Computed values

According to HSE06 (partly with r²SCAN force constants) + T-matrix and Boltzmann transport, a Sb-for-B substitution in c-boron phosphide (defect charge +2, concentration 1e20 cm⁻³, carrier-phonon scattering not included) (remark: the same calculation in r2SCAN missed its lab check on dopants that give free carriers; from a small supercell, whose images affect the defect strongly) has a loss of lattice thermal conductivity (LTC) at 300 K of 72 % and an additional thermal resistivity at 300 K of 4.9 m K/kW.